Simulation summary

r2SCAN gives Fe₅Co₆Al in Immm a bulk modulus B_0 of 201 GPa. r2SCAN predicts that SrSiTeO₆ in P3̄1c has a bulk modulus B_0 of 122 GPa. r2SCAN gives Mg₄Pt₇Ge₆ in Im3̄m a bulk modulus B_0 of 145 GPa. r2SCAN gives Sr₃CaNb₂O₉ in P2₁/c a bulk modulus B_0 of 131 GPa. r2SCAN gives double perovskite Sr₂HoRuO₆ a bulk modulus B_0 of 154 GPa. r2SCAN predicts that Sr₆Ga₂N in P2₁/c has a bulk modulus B_0 of 21 GPa. r2SCAN predicts that SrPd₂Zn₂ in I4/mmm has a bulk modulus B_0 of 80 GPa. r2SCAN+U gives NbVF₆ in P1̄ a bulk modulus B_0 of 15 GPa. r2SCAN gives ScTiNi in Pnma a bulk modulus B_0 of 113 GPa. r2SCAN predicts that Fe₄CoPt₃ in I4/mmm has a bulk modulus B_0 of 204 GPa. r2SCAN predicts that Zr5Cu4Zn in P4/mmm has a bulk modulus B_0 of 120 GPa. r2SCAN predicts that V6CrCo in Cmmm has a bulk modulus B_0 of 199 GPa. r2SCAN gives SrMn2As2 in I4/mmm a bulk modulus B_0 of 51 GPa. r2SCAN gives Ca₆Mg₇ in R3̄m a bulk modulus B_0 of 28 GPa. r2SCAN predicts that Pd2AuZn3 in P4/mmm has a bulk modulus B_0 of 150 GPa. r2SCAN predicts that TbGa in Cmcm has a bulk modulus B_0 of 72 GPa. r2SCAN gives NiCuZnGa in F4̄3m a bulk modulus B_0 of 155 GPa. r2SCAN+U predicts that ZnNiScO₄ in C2/c has a bulk modulus B_0 of 169 GPa. r2SCAN gives Ni₂P in Fm3̄m a bulk modulus B_0 of 200 GPa. r2SCAN gives BaPt(BO3)2 in R-3 a bulk modulus B_0 of 120 GPa. r2SCAN predicts that Y₈Sc in I4/mmm has a bulk modulus B_0 of 39 GPa. r2SCAN predicts that Ti₃Rh in Immm has a bulk modulus B_0 of 152 GPa. r2SCAN predicts that MoPt₂Au in P4/mmm has a bulk modulus B_0 of 227 GPa. r2SCAN predicts that CaLaPt₁₀ in Pmmm has a bulk modulus B_0 of 190 GPa. r2SCAN predicts that CrPt₆Au in P4/mmm has a bulk modulus B_0 of 236 GPa. r2SCAN predicts that ordered Mg₂.₅Zn₀.₅Au₂ in P4/mmm has a bulk modulus B_0 of 84 GPa. r2SCAN+rVV10 gives Tl2AgI3 in R-3 a bulk modulus B_0 of 22 GPa. r2SCAN gives Sr₃Ca₄Sn₃N₂ in Cmmm a bulk modulus B_0 of 47 GPa. r2SCAN gives SrCu₂GaAl₂ in Cmcm a bulk modulus B_0 of 78 GPa. r2SCAN+U predicts that FeIrO₄ in I4₁md has a bulk modulus B_0 of 225 GPa. r2SCAN predicts that Mg₆Rh₂Ag in P3̄m1 has a bulk modulus B_0 of 77 GPa. r2SCAN gives HfPt₅Si in P4/mmm a bulk modulus B_0 of 241 GPa.